DFT results

Calculations on Ta6MoW4Co (Imm2) with BEEF-vdW yield a density of states within about 0.4 eV of the Fermi level of 0.696 states/eV per atom.
With DFT-r2SCAN, we obtain for GaBNSb (P3m1) (at a pressure of 4.5 GPa) a density of states within about 0.4 eV of the Fermi level of 0.134 states/eV per atom.
Calculations on Ca4MgZn3Ge4 (Imm2) (at the lattice parameters of Ba4MgZn3Ge4) with DFT-r2SCAN yield a density of states within about 0.4 eV of the Fermi level of 0.256 states/eV per atom.
With DFT-r2SCAN, we obtain for AgSn2Sb (R-3m) a density of states within about 0.4 eV of the Fermi level of 0.418 states/eV per atom.
With rVV10, we obtain for MoZrSeTe3 (P3m1) (shear strain of +0.75% between the [11-20] and [0001] directions) a density of states within about 0.4 eV of the Fermi level of 0.375 states/eV per atom, an energy relative to the unstrained cell of 0.036 meV/atom and a shear stress of 0.053 GPa.
Calculations on In4MgS3 (P2/c) with vdW-DF-cx yield a density of states within about 0.4 eV of the Fermi level of 0.268 states/eV per atom.
With HSE12, we obtain for RbK2Yb3S6 (C2/m) (remark: doubtful: a missing or small moment may come from starting with too little spin, or none) a density of states within about 0.4 eV of the Fermi level of 0.491 states/eV per atom.
With rev-vdW-DF2, we obtain for NbMoSe4 (P-3m1) (-0.75% uniaxial strain along [11-20]) a density of states within about 0.4 eV of the Fermi level of 0.414 states/eV per atom, an energy relative to the unstrained cell of 0.606 meV/atom and a uniaxial stress, positive in tension of -1.096 GPa.
Calculations on W3VSe3Te5 (P3m1) with rev-vdW-DF2 yield a density of states within about 0.4 eV of the Fermi level of 0.214 states/eV per atom, a spin polarisation near the Fermi level of -17.04 % and a largest spin moment on one atom of 0.823 μB.
Calculations on TaPt6Ga (Cmmm) with DFT-r2SCAN yield a density of states within about 0.4 eV of the Fermi level of 0.295 states/eV per atom and an energy relative to the P4/mmm order of 24.15 meV/atom.
Calculations on VSn3Se8 (P2/m) with rev-vdW-DF2 yield a density of states within about 0.4 eV of the Fermi level of 0.465 states/eV per atom, a spin polarisation near the Fermi level of 33.34 % and a largest spin moment on one atom of 0.894 μB.
With r²SCAN+D3(BJ)-ATM, we obtain for TaAlW2Mo2 (I4/mmm) a density of states within about 0.4 eV of the Fermi level of 0.833 states/eV per atom.
Calculations on TiPdGe (Pnma) with DFT (LDA) yield a density of states within about 0.4 eV of the Fermi level of 0.452 states/eV per atom.
With DFT-PBEsol, we obtain for CSi5 (P-3m1) a density of states within about 0.4 eV of the Fermi level of 0.137 states/eV per atom.
With DFT-r2SCAN, we obtain for Fe6Cu3PdNi2 (P4/mmm) (-1.5% biaxial strain in the (001) plane) a density of states within about 0.4 eV of the Fermi level of 0.608 states/eV per atom, a spin polarisation near the Fermi level of -54.98 %, a largest spin moment on one atom of 3.025 μB, an energy relative to the unstrained cell of 4.206 meV/atom and a mean in-plane stress, positive in tension of -3.881 GPa.
With WC, we obtain for ZrTa6C7 (C2/m) (+2% biaxial strain in the (001) plane) a density of states within about 0.4 eV of the Fermi level of 0.309 states/eV per atom.
Calculations on Ni2Se3S (C2/m) with r²SCAN+D3(BJ) yield a density of states within about 0.4 eV of the Fermi level of 0.445 states/eV per atom.
Calculations on Sr2Co3O3S2 (Pbam) (at the lattice parameters of Sr2Fe3O3S2) with DFT-PBEsol yield a density of states within about 0.4 eV of the Fermi level of 0.847 states/eV per atom, a spin polarisation near the Fermi level of -49.46 % and a largest spin moment on one atom of 2.143 μB.
Calculations on W2Re2S5Te3 (P3m1) with WC yield a density of states within about 0.4 eV of the Fermi level of 0.355 states/eV per atom.
Calculations on Mn3Co (P-4m2) with BEEF-vdW yield a density of states within about 0.4 eV of the Fermi level of 1.170 states/eV per atom and a largest spin moment on one atom of 1.243 μB.
With r²SCAN+rVV10, we obtain for Fe2Ni9Ge (P4/mmm) a density of states within about 0.4 eV of the Fermi level of 0.572 states/eV per atom, a spin polarisation near the Fermi level of -48.28 % and a largest spin moment on one atom of 3.228 μB.
With r²SCAN-L, we obtain for WMnFeGa (P4222) a density of states within about 0.4 eV of the Fermi level of 0.504 states/eV per atom.
Calculations on Hf4ZrS9Te (P3m1) (+1% (0001) biaxial strain) with SCAN+rVV10 yield a density of states within about 0.4 eV of the Fermi level of 0.193 states/eV per atom.
Calculations on γ-tungsten oxide (W18O49) (+0.75% (001) biaxial strain) with optB86b-vdW yield a density of states within about 0.4 eV of the Fermi level of 0.192 states/eV per atom.